HSE06 predicts that tetragonal RbCaAs (P4/nmm, tetragonal) has a calculated energy gap of 2.11 eV.